Relaxed structures from a DFT study of TiCpCl3 adsorbed on Al-terminated Al3Ti(110) precovered with 2.9 CH3CH(CH2)CH3 per nm²

They can include metastable forms and reference structures, such as a clean host or a free molecule. Learned potentials proposed many of the starting structures, and made any amorphous part.

A slab (Al66C21Cl3H41Ti19, net moment 0.7 μB), relaxed in rev-vdW-DF2 with the first 48 atoms held:
150
Lattice="10.842 0 0 -2.7105 12.9145 0 0 0 32.5" pbc="T T F"
Al 1.355 2.152 6
Al 4.066 2.152 6
Al 6.776 2.152 6
Al 9.487 2.152 6
Al -1.355 6.457 6
Al 1.355 6.457 6
Al 4.066 6.457 6
Al 6.776 6.457 6
Al -1.355 10.762 6
Al 1.355 10.762 6
Al 4.066 10.762 6
Al 6.776 10.762 6
Al 0 0 7.355
Ti 2.711 0 7.355
Al 5.421 0 7.355
Ti 8.132 0 7.355
Ti 0 4.305 7.355
Al 2.71 4.305 7.355
Ti 5.421 4.305 7.355
Al 8.132 4.305 7.355
Al 0 8.61 7.355
Ti 2.711 8.61 7.355
Al 5.421 8.61 7.355
Ti 8.131 8.61 7.355
Al 1.355 2.152 8.71
Al 4.066 2.152 8.71
Al 6.776 2.152 8.71
Al 9.487 2.152 8.71
Al -1.355 6.457 8.71
Al 1.355 6.457 8.71
Al 4.066 6.457 8.71
Al 6.776 6.457 8.71
Al -1.355 10.762 8.71
Al 1.355 10.762 8.71
Al 4.066 10.762 8.71
Al 6.776 10.762 8.71
Ti 0 0 10.066
Al 2.711 0 10.066
Ti 5.421 0 10.066
Al 8.132 0 10.066
Al 0 4.305 10.066
Ti 2.71 4.305 10.066
Al 5.421 4.305 10.066
Ti 8.132 4.305 10.066
Ti 0 8.61 10.066
Al 2.711 8.61 10.066
Ti 5.421 8.61 10.066
Al 8.131 8.61 10.066
Al 1.358 2.156 11.326
Al 6.783 2.159 11.325
Al -1.362 10.759 11.313
Al 1.376 6.456 11.36
Al 4.079 6.46 11.37
Al 6.79 6.464 11.364
Al 4.055 10.762 11.395
Al 6.769 10.768 11.391
Al 4.077 2.139 11.501
Al 9.485 2.167 11.502
Al -1.335 6.465 11.481
Al 1.331 10.743 11.495
Ti 0.052 4.329 12.741
Ti 2.724 8.594 12.74
Ti 8.138 8.611 12.732
Ti -0.041 12.907 12.744
Ti 5.458 4.338 12.754
Ti 5.39 12.899 12.786
Al 2.757 4.277 12.948
Al 5.432 8.63 12.92
Al 10.793 0.04 13.011
Al 8.187 4.341 12.999
Al 0.007 8.591 12.961
Al 2.656 12.876 13.08
Al 1.35 2.169 13.916
Al 6.765 2.156 13.911
Al -1.369 10.773 13.892
Al 1.405 6.458 13.982
Al 4.071 6.463 14.005
Al 6.787 6.518 14.045
Al 4.061 10.699 14.112
Al 6.782 10.75 14.09
Al 9.485 2.178 14.356
Al 4.074 2.25 14.355
Al -1.301 6.44 14.391
Al 1.31 10.786 14.378
H -0.16 9.756 16.186
H 5.78 12.775 16.233
H 3.422 4.769 16.321
C 0.777 10.338 16.306
C 3.863 1.985 16.359
C 9.358 2.564 16.352
H 5.936 3.904 16.403
C 9.459 6.381 16.423
H 1.232 7.392 16.446
Cl 7.448 10.219 16.434
H 0.225 0.334 16.455
H 4.497 1.096 16.52
H 2.828 1.634 16.519
H 8.412 3.125 16.467
H -0.678 3.294 16.537
Cl 4.132 9.852 16.518
H 8.608 5.698 16.61
Cl 6.025 6.863 16.609
H 0.314 5.067 16.699
H 1.516 9.61 16.676
H 9.127 7.375 16.782
H 0.029 12.287 16.9
C 8.359 0.38 17.197
H 7.349 0.821 17.192
C -0.172 5.903 17.24
H 2.594 12.236 17.158
C 3.286 4.267 17.296
C -0.009 0.815 17.422
C 9.439 1.443 17.395
C 4.201 3.05 17.409
C 5.674 3.451 17.375
H 2.226 3.977 17.373
C 0.867 7.006 17.415
C 0.558 11.432 17.364
H 6.323 2.577 17.529
H 0.764 1.577 17.616
Ti 5.928 8.915 17.644
C 1.882 11.935 17.942
H 1.744 6.652 17.98
H 0.429 7.864 17.95
H 5.68 12.534 17.994
H 3.5 5.007 18.085
H -1.294 10.567 18.146
H 0.076 0.042 18.202
H 5.911 4.19 18.158
H 9.269 1.903 18.392
H 4.013 2.595 18.405
H 9.499 4.566 18.519
C -0.319 10.916 18.515
H 2.363 11.128 18.521
C -0.607 5.379 18.615
H 1.725 12.793 18.616
H 0.177 10.072 19.024
H 0.253 4.999 19.193
H -1.074 6.19 19.201
H -0.494 11.706 19.266
H 8.243 8.423 19.529
H 7.259 10.934 19.5
C 7.193 8.698 19.598
C 6.673 10.022 19.587
H 4.57 10.784 19.615
H 6.153 6.716 19.683
C 6.091 7.801 19.679
H 3.878 8.18 19.731
C 4.894 8.569 19.705
C 5.259 9.943 19.652

A slab (Al66C21Cl3H41Ti19, net moment 0.7 μB), relaxed in rev-vdW-DF2 with the first 48 atoms held:
150
Lattice="10.842 0 0 -2.7105 12.9145 0 0 0 32.5" pbc="T T F"
Al 1.355 2.152 6
Al 4.066 2.152 6
Al 6.776 2.152 6
Al 9.487 2.152 6
Al -1.355 6.457 6
Al 1.355 6.457 6
Al 4.066 6.457 6
Al 6.776 6.457 6
Al -1.355 10.762 6
Al 1.355 10.762 6
Al 4.066 10.762 6
Al 6.776 10.762 6
Al 0 0 7.355
Ti 2.711 0 7.355
Al 5.421 0 7.355
Ti 8.132 0 7.355
Ti 0 4.305 7.355
Al 2.71 4.305 7.355
Ti 5.421 4.305 7.355
Al 8.132 4.305 7.355
Al 0 8.61 7.355
Ti 2.711 8.61 7.355
Al 5.421 8.61 7.355
Ti 8.131 8.61 7.355
Al 1.355 2.152 8.71
Al 4.066 2.152 8.71
Al 6.776 2.152 8.71
Al 9.487 2.152 8.71
Al -1.355 6.457 8.71
Al 1.355 6.457 8.71
Al 4.066 6.457 8.71
Al 6.776 6.457 8.71
Al -1.355 10.762 8.71
Al 1.355 10.762 8.71
Al 4.066 10.762 8.71
Al 6.776 10.762 8.71
Ti 0 0 10.066
Al 2.711 0 10.066
Ti 5.421 0 10.066
Al 8.132 0 10.066
Al 0 4.305 10.066
Ti 2.71 4.305 10.066
Al 5.421 4.305 10.066
Ti 8.132 4.305 10.066
Ti 0 8.61 10.066
Al 2.711 8.61 10.066
Ti 5.421 8.61 10.066
Al 8.131 8.61 10.066
Al 4.056 2.151 11.332
Al 9.475 2.155 11.33
Al 4.067 6.454 11.338
Al 9.484 6.463 11.348
Al -1.339 10.757 11.309
Al 6.771 6.463 11.413
Al 4.088 10.752 11.39
Al 6.8 10.774 11.399
Al 6.762 2.131 11.503
Al 1.341 2.156 11.489
Al 1.355 6.461 11.485
Al 1.363 10.763 11.483
Ti 2.719 0.002 12.74
Ti 2.744 8.613 12.744
Ti 8.155 8.615 12.732
Ti -0.047 4.32 12.75
Ti 5.388 4.32 12.759
Ti 5.443 12.882 12.761
Al 5.453 8.631 12.932
Al 0.019 0.041 12.99
Al 2.657 4.319 12.994
Al 8.078 4.292 13.017
Al 0.044 8.594 12.969
Al 2.725 12.875 13.02
Al 4.06 2.141 13.925
Al 9.475 2.161 13.925
Al 4.071 6.472 13.936
Al -1.355 10.768 13.885
Al 9.459 6.456 13.956
Al 6.769 6.499 14.145
Al 4.091 10.724 14.095
Al 6.809 10.753 14.121
Al 6.755 2.2 14.336
Al 1.35 2.204 14.351
Al 1.323 6.427 14.38
Al 1.371 10.704 14.378
H 3.506 3.66 16.222
H -0.295 10.128 16.21
C 6.873 1.801 16.318
C 0.545 10.857 16.26
H 0.061 11.855 16.273
H 6.633 0.723 16.352
H 9.036 1.728 16.361
C 1.198 2.062 16.369
H 8.389 4.138 16.383
H -1.22 6.493 16.415
C 1.623 6.734 16.367
Cl 4.202 9.399 16.39
H 0.609 1.135 16.523
H 1.692 7.835 16.458
H 2.651 6.369 16.565
Cl 7.307 10.626 16.559
H 0.553 2.893 16.712
Cl 6.637 6.853 16.688
H 3.136 1.228 16.82
H 6.058 2.321 16.854
C 8.205 2.058 17.03
H 3.014 11.848 17.082
C 2.464 2.006 17.236
C 3.222 3.335 17.239
C 8.407 3.545 17.314
H 0.588 5.097 17.328
C -0.717 6.791 17.353
H -0.683 7.894 17.368
C 0.682 6.193 17.452
Ti 6.079 8.916 17.633
H 1.818 9.698 17.57
C 1.264 10.653 17.606
H 2.593 4.129 17.671
H 4.145 3.271 17.838
H 9.368 3.736 17.818
C 2.261 11.776 17.88
H 1.746 12.748 17.944
H 7.598 3.925 17.962
H 8.269 0.15 18.076
H 9.474 6.447 18.174
C 8.34 1.224 18.309
H -0.461 9.728 18.592
H 1.56 0.661 18.705
C 2.114 1.612 18.677
H 9.307 1.404 18.808
C 1.262 6.464 18.849
C 0.246 10.557 18.752
H -0.34 11.487 18.826
H 2.792 11.618 18.834
H 7.533 1.474 19.02
H 2.274 6.042 18.951
H 1.33 7.551 19.027
H 1.473 2.385 19.134
H 3.015 1.506 19.303
H 5.143 11.116 19.429
H 3.701 8.826 19.472
C 5.541 10.11 19.544
H 0.63 6.03 19.642
C 4.782 8.905 19.562
H 7.755 10.459 19.638
H 5.429 6.765 19.671
C 5.691 7.821 19.675
C 7.009 8.352 19.729
C 6.918 9.764 19.652
H 0.747 10.395 19.721
H 7.929 7.773 19.77

A slab (Al66C21Cl3H41Ti19, net moment 0.6 μB), relaxed in rev-vdW-DF2 with the first 48 atoms held:
150
Lattice="10.842 0 0 -2.7105 12.9145 0 0 0 32.5" pbc="T T F"
Al 1.355 2.152 6
Al 4.066 2.152 6
Al 6.776 2.152 6
Al 9.487 2.152 6
Al -1.355 6.457 6
Al 1.355 6.457 6
Al 4.066 6.457 6
Al 6.776 6.457 6
Al -1.355 10.762 6
Al 1.355 10.762 6
Al 4.066 10.762 6
Al 6.776 10.762 6
Al 0 0 7.355
Ti 2.711 0 7.355
Al 5.421 0 7.355
Ti 8.132 0 7.355
Ti 0 4.305 7.355
Al 2.71 4.305 7.355
Ti 5.421 4.305 7.355
Al 8.132 4.305 7.355
Al 0 8.61 7.355
Ti 2.711 8.61 7.355
Al 5.421 8.61 7.355
Ti 8.131 8.61 7.355
Al 1.355 2.152 8.71
Al 4.066 2.152 8.71
Al 6.776 2.152 8.71
Al 9.487 2.152 8.71
Al -1.355 6.457 8.71
Al 1.355 6.457 8.71
Al 4.066 6.457 8.71
Al 6.776 6.457 8.71
Al -1.355 10.762 8.71
Al 1.355 10.762 8.71
Al 4.066 10.762 8.71
Al 6.776 10.762 8.71
Ti 0 0 10.066
Al 2.711 0 10.066
Ti 5.421 0 10.066
Al 8.132 0 10.066
Al 0 4.305 10.066
Ti 2.71 4.305 10.066
Al 5.421 4.305 10.066
Ti 8.132 4.305 10.066
Ti 0 8.61 10.066
Al 2.711 8.61 10.066
Ti 5.421 8.61 10.066
Al 8.131 8.61 10.066
Al 1.341 6.467 11.312
Al 6.778 6.457 11.348
Al 1.355 10.767 11.315
Al 6.776 10.764 11.329
Al 9.517 2.139 11.407
Al 1.378 2.164 11.386
Al 4.077 2.156 11.386
Al 6.799 2.156 11.416
Al 9.489 6.428 11.469
Al 4.048 6.453 11.499
Al -1.357 10.765 11.483
Al 4.063 10.768 11.489
Ti 2.737 0.011 12.743
Ti 2.688 8.642 12.71
Ti 8.156 0.001 12.753
Ti 0.022 4.293 12.85
Ti 5.445 4.287 12.756
Ti 8.111 8.596 12.751
Al -0.03 8.623 12.949
Al 8.143 4.236 12.962
Al 2.748 4.335 12.998
Al 5.385 8.603 12.978
Al -2.683 12.888 12.97
Al 2.745 12.911 12.991
Al 1.472 6.545 13.87
Al 1.347 10.758 13.9
Al 6.764 10.755 13.925
Al 1.402 2.109 14.021
Al 4.071 2.163 14.026
Al 6.802 6.434 13.953
Al 9.494 2.075 14.143
Al 6.781 2.12 14.175
Al 9.459 6.552 14.166
Al -1.384 10.722 14.344
Al 4.046 10.754 14.346
Al 4.133 6.508 14.363
H -0.101 4.426 15.183
C -0.518 5.385 15.602
H 1.424 6.296 15.999
H 9.44 5.036 16.168
H 1.845 12.377 16.235
C 4.038 6.309 16.374
H 6.358 7.848 16.401
C 4.043 10.625 16.365
C -1.119 10.825 16.352
H 6.913 10.965 16.365
H 3.412 5.403 16.471
H -0.122 10.381 16.521
Cl 9.807 1.876 16.628
Cl 6.474 2.288 16.643
C 0.52 5.959 16.577
H -0.257 7.995 16.575
H 4.63 9.707 16.554
H 2.015 9.9 16.578
H -1.007 11.901 16.589
H 5.943 5.356 16.747
H 4.651 11.465 16.747
H 3.436 7.146 16.782
H 1.472 4.04 17.013
H 8.504 9.149 16.978
C 2.714 10.567 17.13
C 5.296 6.115 17.233
C 2.086 11.958 17.228
C 0.011 7.204 17.296
C -2.121 10.18 17.317
C 6.101 7.405 17.38
C 7.41 10.952 17.354
C 1.034 4.897 17.552
H 7.59 12.005 17.625
H 2.796 12.655 17.698
H 1.159 11.95 17.821
H -0.886 6.97 17.89
H 7.041 7.23 17.927
H 5.521 8.161 17.937
H 0.778 7.607 17.975
H 6.695 10.512 18.066
H 0.206 4.52 18.169
H 1.803 5.313 18.22
Ti 8.19 2.463 18.258
H 4.418 4.591 18.532
H 3.292 8.943 18.48
C 2.887 9.966 18.532
Cl 8.379 4.675 18.622
C 4.907 5.575 18.616
H 5.168 12.424 18.571
C -1.542 10.098 18.737
H -0.592 9.544 18.753
H 4.197 6.264 19.107
H 1.927 9.927 19.073
H 3.586 10.572 19.133
H -1.345 11.111 19.128
C 7.976 0.369 19.23
H 5.785 5.468 19.271
H 8.601 9.598 19.428
H 10.196 0.546 19.488
H 5.85 1.021 19.528
C 9.199 0.92 19.706
C 6.908 1.17 19.726
C 8.886 2.059 20.487
C 7.473 2.213 20.5
H 9.601 2.733 20.951
H 6.927 3.025 20.973

A slab (Al66C21Cl3H41Ti19, net moment 0.7 μB), relaxed in rev-vdW-DF2 with the first 48 atoms held:
150
Lattice="10.842 0 0 -2.7105 12.9145 0 0 0 32.5" pbc="T T F"
Al 1.355 2.152 6
Al 4.066 2.152 6
Al 6.776 2.152 6
Al 9.487 2.152 6
Al -1.355 6.457 6
Al 1.355 6.457 6
Al 4.066 6.457 6
Al 6.776 6.457 6
Al -1.355 10.762 6
Al 1.355 10.762 6
Al 4.066 10.762 6
Al 6.776 10.762 6
Al 0 0 7.355
Ti 2.711 0 7.355
Al 5.421 0 7.355
Ti 8.132 0 7.355
Ti 0 4.305 7.355
Al 2.71 4.305 7.355
Ti 5.421 4.305 7.355
Al 8.132 4.305 7.355
Al 0 8.61 7.355
Ti 2.711 8.61 7.355
Al 5.421 8.61 7.355
Ti 8.131 8.61 7.355
Al 1.355 2.152 8.71
Al 4.066 2.152 8.71
Al 6.776 2.152 8.71
Al 9.487 2.152 8.71
Al -1.355 6.457 8.71
Al 1.355 6.457 8.71
Al 4.066 6.457 8.71
Al 6.776 6.457 8.71
Al -1.355 10.762 8.71
Al 1.355 10.762 8.71
Al 4.066 10.762 8.71
Al 6.776 10.762 8.71
Ti 0 0 10.066
Al 2.711 0 10.066
Ti 5.421 0 10.066
Al 8.132 0 10.066
Al 0 4.305 10.066
Ti 2.71 4.305 10.066
Al 5.421 4.305 10.066
Ti 8.132 4.305 10.066
Ti 0 8.61 10.066
Al 2.711 8.61 10.066
Ti 5.421 8.61 10.066
Al 8.131 8.61 10.066
Al 9.484 2.15 11.331
Al 4.064 2.153 11.329
Al 4.057 6.453 11.346
Al 1.371 10.763 11.315
Al 6.76 6.463 11.413
Al 9.468 6.462 11.352
Al 4.081 10.757 11.389
Al 6.795 10.767 11.382
Al 1.352 2.149 11.5
Al 6.775 2.145 11.493
Al 1.337 6.465 11.482
Al -1.327 10.749 11.489
Ti 2.762 0.004 12.735
Ti 2.716 8.604 12.73
Ti 5.453 12.882 12.749
Ti -0.051 4.308 12.751
Ti 5.388 4.325 12.762
Ti 8.128 8.618 12.753
Al 5.427 8.643 12.94
Al 5.471 0.033 12.969
Al 2.654 4.319 12.988
Al 8.077 4.273 13.024
Al -0.001 8.584 12.991
Al -2.652 12.872 13.02
Al 9.487 2.134 13.92
Al 4.061 2.154 13.92
Al 1.386 10.758 13.892
Al 4.058 6.474 13.954
Al 9.436 6.457 13.966
Al 6.751 6.498 14.114
Al 4.059 10.741 14.097
Al 6.798 10.753 14.104
Al 6.769 2.151 14.342
Al 1.36 2.179 14.37
Al 1.303 6.382 14.375
Al -1.271 10.77 14.39
H 3.419 3.895 16.137
H 1.243 12.173 16.097
C 6.688 1.772 16.334
H 8.472 3.927 16.299
H 6.375 0.711 16.38
C 1.239 2.14 16.393
H 9.475 6.189 16.353
C 1.501 6.693 16.375
Cl 3.752 9.616 16.37
C -1.089 10.688 16.428
H 1.501 7.794 16.478
Cl 6.594 11.206 16.519
H 0.717 1.184 16.603
H 8.808 1.472 16.632
H 2.539 6.389 16.612
H 0.54 2.938 16.706
Cl 6.546 7.363 16.716
H 0.818 9.68 16.659
H -1.771 9.865 16.712
H 3.241 1.474 16.826
H 5.868 2.364 16.781
H -1.568 11.613 16.801
C 0.256 10.502 17.145
C 1.113 11.766 17.116
C 7.967 1.977 17.155
C 2.524 2.213 17.233
C 3.199 3.583 17.172
H -0.912 7.704 17.165
C 8.311 3.461 17.286
H 0.512 4.992 17.278
C -0.884 6.608 17.257
C 0.543 6.089 17.413
H 2.116 11.587 17.532
H 2.55 4.348 17.618
Ti 5.697 9.305 17.625
H 4.151 3.583 17.729
H 0.63 12.549 17.716
H 7.485 4.006 17.776
H 9.224 3.613 17.883
H 9.315 6.312 18.102
H 7.601 0.26 18.443
C 7.845 1.328 18.539
C 0.03 10.113 18.614
C 2.239 1.848 18.696
H -0.57 9.197 18.709
H 1.757 0.861 18.78
C 1.051 6.368 18.837
H 2.07 5.974 18.981
H 1.081 7.453 19.026
H 8.783 1.423 19.113
H 7.04 1.809 19.12
H 1.556 2.59 19.143
H 0.987 9.951 19.14
H -0.505 10.925 19.136
H 3.163 1.833 19.299
H 3.803 10.911 19.373
H 3.646 8.217 19.511
C 4.639 10.23 19.51
H 6.398 11.607 19.529
H 0.398 5.908 19.597
C 4.557 8.809 19.571
C 6.005 10.596 19.593
C 5.882 8.306 19.703
C 6.777 9.411 19.705
H 7.863 9.361 19.749
H 6.163 7.258 19.754

A slab (Al66C21Cl3H41Ti19, net moment 0.7 μB), relaxed in rev-vdW-DF2 with the first 48 atoms held:
150
Lattice="10.842 0 0 -2.7105 12.9145 0 0 0 32.5" pbc="T T F"
Al 1.355 2.152 6
Al 4.066 2.152 6
Al 6.776 2.152 6
Al 9.487 2.152 6
Al -1.355 6.457 6
Al 1.355 6.457 6
Al 4.066 6.457 6
Al 6.776 6.457 6
Al -1.355 10.762 6
Al 1.355 10.762 6
Al 4.066 10.762 6
Al 6.776 10.762 6
Al 0 0 7.355
Ti 2.711 0 7.355
Al 5.421 0 7.355
Ti 8.132 0 7.355
Ti 0 4.305 7.355
Al 2.71 4.305 7.355
Ti 5.421 4.305 7.355
Al 8.132 4.305 7.355
Al 0 8.61 7.355
Ti 2.711 8.61 7.355
Al 5.421 8.61 7.355
Ti 8.131 8.61 7.355
Al 1.355 2.152 8.71
Al 4.066 2.152 8.71
Al 6.776 2.152 8.71
Al 9.487 2.152 8.71
Al -1.355 6.457 8.71
Al 1.355 6.457 8.71
Al 4.066 6.457 8.71
Al 6.776 6.457 8.71
Al -1.355 10.762 8.71
Al 1.355 10.762 8.71
Al 4.066 10.762 8.71
Al 6.776 10.762 8.71
Ti 0 0 10.066
Al 2.711 0 10.066
Ti 5.421 0 10.066
Al 8.132 0 10.066
Al 0 4.305 10.066
Ti 2.71 4.305 10.066
Al 5.421 4.305 10.066
Ti 8.132 4.305 10.066
Ti 0 8.61 10.066
Al 2.711 8.61 10.066
Ti 5.421 8.61 10.066
Al 8.131 8.61 10.066
Al 9.484 2.15 11.331
Al 4.064 2.153 11.329
Al 4.056 6.453 11.345
Al 1.371 10.763 11.315
Al 6.76 6.464 11.413
Al 9.468 6.462 11.352
Al 4.081 10.757 11.389
Al 6.795 10.767 11.382
Al 1.352 2.149 11.499
Al 6.775 2.146 11.494
Al 1.337 6.465 11.483
Al -1.327 10.749 11.489
Ti 2.762 0.004 12.735
Ti 2.716 8.605 12.731
Ti 5.453 12.882 12.749
Ti -0.051 4.309 12.75
Ti 5.387 4.326 12.762
Ti 8.128 8.618 12.752
Al 5.427 8.642 12.939
Al 5.471 0.035 12.968
Al 2.654 4.319 12.989
Al 8.076 4.274 13.029
Al -0.001 8.585 12.991
Al -2.652 12.871 13.021
Al 9.487 2.134 13.921
Al 4.061 2.154 13.922
Al 1.386 10.76 13.892
Al 4.057 6.474 13.953
Al 9.436 6.458 13.965
Al 6.75 6.499 14.115
Al 4.059 10.743 14.095
Al 6.798 10.75 14.105
Al 6.768 2.15 14.346
Al 1.36 2.178 14.369
Al 1.303 6.382 14.376
Al -1.271 10.771 14.389
H 3.418 3.888 16.139
H 1.24 12.175 16.101
C 6.695 1.754 16.335
H 8.463 3.918 16.32
H 9.464 6.174 16.343
H 6.383 0.692 16.372
C 1.236 2.135 16.392
C 1.49 6.686 16.379
Cl 3.745 9.602 16.359
C -1.087 10.682 16.427
H 1.485 7.786 16.49
Cl 6.595 11.175 16.524
H 0.714 1.178 16.598
H 8.818 1.462 16.617
H 2.528 6.384 16.62
H 0.823 9.678 16.649
H 0.537 2.932 16.706
Cl 6.535 7.335 16.718
H -1.765 9.855 16.707
H 3.237 1.467 16.825
H 5.875 2.339 16.791
H -1.568 11.604 16.805
C 0.26 10.496 17.14
C 1.115 11.761 17.118
C 7.976 1.954 17.153
C 2.521 2.205 17.232
C 3.197 3.575 17.174
H -0.928 7.686 17.164
C 8.312 3.437 17.302
H 0.502 4.975 17.262
C -0.898 6.588 17.25
C 0.529 6.071 17.407
H 2.119 11.582 17.53
H 2.549 4.341 17.62
Ti 5.679 9.278 17.622
H 4.149 3.573 17.731
H 0.632 12.54 17.724
H 7.487 3.971 17.805
H 9.229 3.587 17.895
H 9.299 6.287 18.092
H 7.643 0.211 18.415
C 7.868 1.283 18.527
C 0.039 10.096 18.608
C 2.234 1.839 18.694
H -0.559 9.178 18.697
H 1.75 0.853 18.776
C 1.027 6.338 18.837
H 2.05 5.955 18.982
H 1.041 7.42 19.042
H 8.805 1.384 19.101
H 7.055 1.74 19.117
H 1.551 2.581 19.142
H 0.997 9.933 19.13
H -0.498 10.902 19.137
H 3.157 1.821 19.298
H 3.907 11.016 19.356
H 3.531 8.342 19.481
C 4.684 10.268 19.499
H 6.549 11.499 19.548
H 0.376 5.859 19.587
C 4.485 8.858 19.554
C 6.074 10.522 19.602
H 5.958 7.181 19.745
C 5.763 8.249 19.699
C 6.745 9.278 19.719
H 7.823 9.137 19.774

A slab (Al66C21Cl3H41Ti19), relaxed in rev-vdW-DF2 with the first 48 atoms held:
150
Lattice="10.842 0 0 -2.7105 12.9145 0 0 0 32.5" pbc="T T F"
Al 1.355 2.152 6
Al 4.066 2.152 6
Al 6.776 2.152 6
Al 9.487 2.152 6
Al -1.355 6.457 6
Al 1.355 6.457 6
Al 4.066 6.457 6
Al 6.776 6.457 6
Al -1.355 10.762 6
Al 1.355 10.762 6
Al 4.066 10.762 6
Al 6.776 10.762 6
Al 0 0 7.355
Ti 2.711 0 7.355
Al 5.421 0 7.355
Ti 8.132 0 7.355
Ti 0 4.305 7.355
Al 2.71 4.305 7.355
Ti 5.421 4.305 7.355
Al 8.132 4.305 7.355
Al 0 8.61 7.355
Ti 2.711 8.61 7.355
Al 5.421 8.61 7.355
Ti 8.131 8.61 7.355
Al 1.355 2.152 8.71
Al 4.066 2.152 8.71
Al 6.776 2.152 8.71
Al 9.487 2.152 8.71
Al -1.355 6.457 8.71
Al 1.355 6.457 8.71
Al 4.066 6.457 8.71
Al 6.776 6.457 8.71
Al -1.355 10.762 8.71
Al 1.355 10.762 8.71
Al 4.066 10.762 8.71
Al 6.776 10.762 8.71
Ti 0 0 10.066
Al 2.711 0 10.066
Ti 5.421 0 10.066
Al 8.132 0 10.066
Al 0 4.305 10.066
Ti 2.71 4.305 10.066
Al 5.421 4.305 10.066
Ti 8.132 4.305 10.066
Ti 0 8.61 10.066
Al 2.711 8.61 10.066
Ti 5.421 8.61 10.066
Al 8.131 8.61 10.066
Al 1.358 6.451 11.33
Al 6.777 6.465 11.329
Al 4.078 2.156 11.379
Al 6.784 2.16 11.402
Al 9.49 2.152 11.355
Al -1.356 10.757 11.377
Al 1.352 10.761 11.397
Al 4.056 10.761 11.362
Al 1.362 2.132 11.485
Al -1.352 6.458 11.492
Al 4.067 6.462 11.499
Al 6.764 10.773 11.491
Ti 8.111 0.017 12.745
Ti 5.445 4.309 12.749
Ti 2.693 8.614 12.747
Ti 0.02 12.907 12.745
Ti 0.014 4.283 12.757
Ti 8.125 8.637 12.76
Al 5.419 0.012 12.949
Al 8.129 12.91 12.934
Al 2.726 4.28 13.018
Al 8.16 4.356 12.976
Al -0.02 8.586 12.964
Al 5.409 8.643 13.008
Al 1.362 6.444 13.922
Al 6.785 6.487 13.925
Al 4.104 2.161 14.019
Al 6.78 2.158 14.043
Al 9.458 2.172 13.981
Al -1.342 10.761 14.016
Al 1.344 10.766 14.035
Al 4.018 10.767 13.987
Al 1.345 2.14 14.335
Al 4.083 6.427 14.343
Al -1.339 6.493 14.349
Al 6.79 10.792 14.382
H 0.575 0.464 16.036
H 0.531 8.43 16.012
H 6.396 5.019 16.15
C 1.194 1.362 16.218
C 6.371 11.264 16.329
H 2.849 12.868 16.27
H 2.205 0.981 16.445
H 9.962 3.327 16.432
C 9.452 6.408 16.374
C 3.96 6.514 16.366
H 5.279 11.108 16.437
H 6.501 12.363 16.366
H 7.343 8.675 16.529
H 9.094 5.384 16.591
H 2.886 6.638 16.597
H 4.424 7.48 16.646
H 8.649 7.085 16.708
H 0.693 6.051 16.826
H -1.739 10.69 16.752
H 1.551 4.051 16.884
H 4.11 4.421 16.882
H 9.396 1.719 16.995
C 0.324 8.157 17.062
C 4.966 0.191 17.154
C 10.046 2.577 17.241
C 6.053 5.285 17.165
C 4.53 5.383 17.239
C -0.127 6.701 17.195
H 0.875 11.348 17.313
C 0.659 2.146 17.417
H 6.522 6.241 17.449
H -0.467 8.83 17.431
H 5.824 8.801 17.449
C 6.89 9.072 17.455
C 7.062 10.585 17.52
H 1.238 8.353 17.644
C 1.556 3.339 17.729
C 8.531 10.976 17.656
C 1.222 12.3 17.707
H -2.193 12.061 17.793
H 5.868 2.114 17.856
H 2.596 3.016 17.884
H 6.444 4.513 17.85
C 5.134 1.324 17.994
H 9.642 3.038 18.157
H 0.69 1.468 18.298
H 7.364 8.569 18.314
H 6.548 10.939 18.436
Cl 3.424 10.24 18.488
H -1.845 10.467 18.515
H 1.227 3.877 18.63
C 4.097 5.58 18.699
C -0.356 6.374 18.677
H -0.684 5.334 18.815
H 3.003 5.645 18.787
C 3.476 0.011 18.892
C 4.225 1.207 19.074
H 4.522 6.516 19.098
H -1.141 7.029 19.09
Ti 3.024 12.309 19.241
Cl 7.757 0.34 19.309
H 4.444 4.752 19.339
H 0.559 6.531 19.271
H 0.011 12.537 19.57
H 4.14 1.887 19.919
Cl 2.493 12.014 21.378
